Calculated properties

| Formula | Case | Functional | Remark | Result |
|---|---|---|---|---|
| C substituting for Si at the ZrSi<sub>2</sub>(010)/Si(001) interface | 1.69×10¹⁴/cm² | HSE06 | another sort of site lies lower; the contact is strongly strained; a lone dopant may differ; an idealized interface; the same calculation in r2SCAN failed its lab check | E(Si site, interior of Si) − E(main interface site) 0.14 eV; energy difference ΔE (substitutional site in the 3rd Si atomic plane minus main interfacial site) 0.17 eV; energy on the substitutional site in the first atomic layer of Si relative to the main interface site 0.00 eV; energy of the interstitial configuration at the interface, measured from the primary interface site -0.45 eV; ΔE (substituting for Si in bulk ZrSi<sub>2</sub>, relative to the main interface site) 1.51 eV |
| Au(111)–BeO(11−20) interface | - | r²SCAN+rVV10 | - | interfacial separation 2.95 Å |
| trigonal Si<sub>3</sub>N<sub>4</sub>(10-10)/tetragonal HgCdTe<sub>2</sub>(100) [zincblende (110)] | - | r²SCAN+rVV10 | - | work per unit area to separate the interface into two free surfaces 0.85 J m⁻²; minimum distance across the interface d<sub>min</sub> 2.09 Å; interfacial dipole shift 0.01 eV |
| Re(0001)/monolayer TiS<sub>3</sub> junction | - | r²SCAN+rVV10 with HSE06 band edges | the sheet didn't stay whole; this method failed a lab check: a barrier's change between two contacts, against spectra | barrier height Φ<sub>Bn</sub> 0.054 eV; barrier height Φ<sub>Bp</sub> 1.062 eV |
| Sn(100) on Sn-ended SrSnO3(010) (orthorhombic perovskite structure) | - | r²SCAN+rVV10 | - | interfacial separation 2.18 Å |
| rhombohedral MgB<sub>9</sub>N(0001)/cubic InSb(111)A | - | r²SCAN+rVV10 | - | work per unit area to separate the interface into two free surfaces 1.10 J m⁻²; minimum distance across the interface d<sub>min</sub> 2.23 Å; interfacial dipole shift -0.09 eV |
| orthorhombic Ca<sub>2</sub>SiO<sub>4</sub>(100)/tetragonal CuGaTe<sub>2</sub>(110) | - | r²SCAN+rVV10 | - | work per unit area to separate the interface into two free surfaces 0.47 J m⁻²; minimum distance across the interface d<sub>min</sub> 1.93 Å; interfacial dipole shift -1.76 eV |
| rhombohedral PdCoO<sub>2</sub>(01-12)/TaN(10-10) (P-6m2) | - | r²SCAN+rVV10 | - | work per unit area to separate the interface into two free surfaces 2.65 J m⁻²; minimum distance across the interface d<sub>min</sub> 1.99 Å; Φ(PdCoO<sub>2</sub>) − Φ(TaN) -0.29 eV |